Within r2SCAN, a pair of substitutional Ru and Ti atoms on the Cu sublattice of cubic Cu (space group Fm-3m) (supercell with 108 lattice sites) (remark: this method missed its lab check on indium's pairs in Cu and Ag; the interaction reaches far, so further shells and periodic images may matter) is found to have an E_b of the most stable configuration found (E_b > 0 for attraction) of 0.808 eV. Within RPBE on rescaled r2SCAN geometries, the substitutional-interstitial Al-H pair (Al on the Mo site) in cubic Mo (space group Im-3m) (cell with 108 lattice sites, defect–defect distance 2.83 Å, 2 bridging host atoms, H 4-fold coordinated to Mo) (remark: not checked against measurements) is found to have a binding energy E_b (positive values indicate an attractive interaction) of 0.095 eV. The Al-B pair (Al on Ru's site and interstitial B) in Ru (space group P63/mmc) (96-site supercell, 3.56 Å apart, sharing 2 host neighbours, B beside 6 Ru) was studied in PBEsol on rescaled r2SCAN geometries (remark: not checked against measurements; the interaction reaches far, so further shells and periodic images may matter), where its binding energy E_b (positive values indicate an attractive interaction) equals 0.082 eV.